Calculated properties

monoclinic MoNbS4 (space group Cm), free-standing 2D crystal, 2-layer-thick film
functional: r2SCAN+D3(BJ)
electronic density of states near the Fermi level (within about 0.2 eV): 0.458 states/eV per atom

tetragonal Nb5Se2 (space group I4/mmm)
functional: MS-B86bl
electronic density of states near the Fermi level (within about 0.2 eV): 0.773 states/eV per atom

cubic Mn2TaSi (space group Fm-3m), (110) surface, t_film = 4.1 Å
functional: HISS
electronic density of states near the Fermi level (within about 0.2 eV): 0.305 states/eV per atom
spin polarisation of the electronic states near the Fermi level: -19.44 %
largest local spin magnetic moment μ_spin: 3.520 μ_B

orthorhombic MoHfGe (space group Pnma), (001) surface, t_film = 4.1 Å
functional: optB86b-vdW
electronic density of states near the Fermi level (within about 0.2 eV): 0.933 states/eV per atom

Sb5Se8 (space group F-43m), (001) surface, 17.5 Å film
functional: DFT (PBEsol)
remark: doubtful: the cells may differ in a second way, such as a distortion that only some of them made, so their differences needn't come from the stated change
electronic density of states near the Fermi level (within about 0.2 eV): 0.260 states/eV per atom

orthorhombic Ag2AsSe3 (space group Imm2), (010) surface, t_film = 18.0 Å
functional: rVV10
electronic density of states near the Fermi level (within about 0.2 eV): 0.439 states/eV per atom

trigonal PtB (space group P-3m1), (11-20) surface, t_film = 9.2 Å
functional: HISS+SOC
electronic density of states near the Fermi level (within about 0.2 eV): 0.169 states/eV per atom

V4Rh5, (100) film, about 8 Å thick ({110} on the underlying cubic axes)
functional: HSE12
electronic density of states near the Fermi level (within about 0.2 eV): 0.578 states/eV per atom

CaMg3Cu3 (space group P63/m), (0001) surface, 4.2 Å film
functional: HSE06 hybrid DFT
remark: doubtful
electronic density of states near the Fermi level (within about 0.2 eV): 0.375 states/eV per atom

tetragonal Al3Mo5 (space group I4/mcm), (001) surface, t_film = 6.6 Å
functional: HSE06 hybrid DFT
electronic density of states near the Fermi level (within about 0.2 eV): 0.538 states/eV per atom

RhIr2Fe, (100)-cut slab, ~8 Å thick ({110} of the parent tetragonal lattice), outermost Fe replaced by Cr
functional: HSE06 hybrid DFT
electronic density of states near the Fermi level (within about 0.2 eV): 0.682 states/eV per atom
spin polarisation of the electronic states near the Fermi level: 14.81 %
largest local spin magnetic moment μ_spin: 3.581 μ_B

monoclinic WZrPdSe6 (space group Cm), free-standing 2D crystal, 2-layer-thick film
functional: r2SCAN+SOC
electronic density of states near the Fermi level (within about 0.2 eV): 0.237 states/eV per atom

cubic CoFeMnTi (space group F-43m), (110) surface, t_film = 6.1 Å
functional: DFT (PBEsol)
remark: doubtful
electronic density of states near the Fermi level (within about 0.2 eV): 0.931 states/eV per atom
spin polarisation of the electronic states near the Fermi level: 12.91 %
largest local spin magnetic moment μ_spin: 3.161 μ_B

tetragonal Zn3Cu2Ag (space group P4/mmm)
functional: r2SCAN meta-GGA
electronic density of states near the Fermi level (within about 0.2 eV): 0.237 states/eV per atom

tetragonal In3Ni (space group P4_2/mnm), (100) surface, t_film = 10.1 Å
functional: HSE06 hybrid DFT
electronic density of states near the Fermi level (within about 0.2 eV): 0.417 states/eV per atom

rhombohedral AgW6 (space group R-3)
functional: r2SCAN+SOC
electronic density of states near the Fermi level (within about 0.2 eV): 0.456 states/eV per atom